DFT results

Task: estimate the rev-vdW-DF2 result for Si₃H₈ on Ni/Si-terminated NiSi(111) with 1.9 dmap nm⁻² preadsorbed (1.54 nm² cell, dmap: 1-dimethylamino-2-propoxide) (remark: an adsorbed state may be short-lived; it may split as it lands; the layer has a lower arrangement that the search missed).
Answer: longest Si-H bond length in the adsorbate 1.50 Å and Si-Si bond length of the adsorbed species 2.35 Å

Q: What does rev-vdW-DF2 give for Si₂H₆ adsorbed on (100)-oriented, Co/Si-terminated CoSi after prior adsorption of 8.5 Cl atoms per nm² (1.17 nm² cell) (remark: the surface itself rearranges; it may split as it lands)?
A: The longest Si-H bond length in the adsorbate is 1.50 Å and the Si-Si bond length of the adsorbed species is 2.35 Å.